SnMgTl2Te4 (No. 121), element: Tl; PBEsol, harmonic; lowest optical phonon at Γ (negative if imaginary) by PBEsol 27 cm⁻¹; highest phonon at Γ without the LO shift by PBEsol 248 cm⁻¹; lowest phonon among the waves that double the cell (negative if imaginary) by PBEsol 19 cm⁻¹; most imaginary phonon (negative, or 0 if there is none) by PBEsol 0 cm⁻¹; top of the phonon spectrum by PBEsol 253 cm⁻¹; mean phonon frequency by PBEsol 91 cm⁻¹
Ag3SrBa2Sb3 (No. 182), element: Sr; PBEsol, harmonic; lowest optical phonon at Γ (negative if imaginary) by PBEsol 43 cm⁻¹; highest phonon at Γ without the LO shift by PBEsol 171 cm⁻¹; lowest phonon among the waves that double the cell (negative if imaginary) by PBEsol 35 cm⁻¹; most imaginary phonon (negative, or 0 if there is none) by PBEsol 0 cm⁻¹; top of the phonon spectrum by PBEsol 171 cm⁻¹; mean phonon frequency by PBEsol 93 cm⁻¹
Na2AgSbS4 (I-4); PBEsol, harmonic; lowest optical phonon at Γ (negative if imaginary) by PBEsol 38 cm⁻¹; highest phonon at Γ without the LO shift by PBEsol 357 cm⁻¹; lowest phonon among the waves that double the cell (negative if imaginary) by PBEsol -12 cm⁻¹; most imaginary phonon (negative, or 0 if there is none) by PBEsol -18 cm⁻¹; top of the phonon spectrum by PBEsol 374 cm⁻¹
YLuH3 (No. 227); PBEsol, harmonic; lowest optical phonon at Γ (negative if imaginary) by PBEsol 55 cm⁻¹; highest phonon at Γ without the LO shift by PBEsol 1161 cm⁻¹; lowest phonon among the waves that double the cell (negative if imaginary) by PBEsol 58 cm⁻¹; most imaginary phonon (negative, or 0 if there is none) by PBEsol 0 cm⁻¹; top of the phonon spectrum by PBEsol 1161 cm⁻¹; mean phonon frequency by PBEsol 675 cm⁻¹
Be4Ni3Mn (No. 139), element: Be; PBEsol, harmonic; lowest optical phonon at Γ (negative if imaginary) by PBEsol 197 cm⁻¹; highest phonon at Γ without the LO shift by PBEsol 546 cm⁻¹; lowest phonon among the waves that double the cell (negative if imaginary) by PBEsol 134 cm⁻¹; most imaginary phonon (negative, or 0 if there is none) by PBEsol 0 cm⁻¹; top of the phonon spectrum by PBEsol 551 cm⁻¹; mean phonon frequency by PBEsol 351 cm⁻¹
Pb5Au2Tb (No. 129); PBEsol, harmonic; lowest optical phonon at Γ (negative if imaginary) by PBEsol 13 cm⁻¹; highest phonon at Γ without the LO shift by PBEsol 135 cm⁻¹; lowest phonon among the waves that double the cell (negative if imaginary) by PBEsol 7 cm⁻¹; most imaginary phonon (negative, or 0 if there is none) by PBEsol 0 cm⁻¹; top of the phonon spectrum by PBEsol 152 cm⁻¹; mean phonon frequency by PBEsol 63 cm⁻¹
ZnCdS2 (No. 122); PBEsol, harmonic; lowest optical phonon at Γ (negative if imaginary) by PBEsol 64 cm⁻¹; highest phonon at Γ without the LO shift by PBEsol 318 cm⁻¹; lowest phonon among the waves that double the cell (negative if imaginary) by PBEsol 48 cm⁻¹; most imaginary phonon (negative, or 0 if there is none) by PBEsol 0 cm⁻¹; top of the phonon spectrum by PBEsol 332 cm⁻¹; mean phonon frequency by PBEsol 193 cm⁻¹
K4BaU3O12 (Im-3m); PBEsol, harmonic; lowest optical phonon at Γ (negative if imaginary) by PBEsol -75 cm⁻¹; highest phonon at Γ without the LO shift by PBEsol 782 cm⁻¹; lowest phonon among the waves that double the cell (negative if imaginary) by PBEsol -76 cm⁻¹; most imaginary phonon (negative, or 0 if there is none) by PBEsol -76 cm⁻¹; top of the phonon spectrum by PBEsol 837 cm⁻¹
RhSn4 (I41/amd); PBEsol, harmonic; lowest optical phonon at Γ (negative if imaginary) by PBEsol -28 cm⁻¹; highest phonon at Γ without the LO shift by PBEsol 176 cm⁻¹; lowest phonon among the waves that double the cell (negative if imaginary) by PBEsol -11 cm⁻¹; most imaginary phonon (negative, or 0 if there is none) by PBEsol -28 cm⁻¹; top of the phonon spectrum by PBEsol 182 cm⁻¹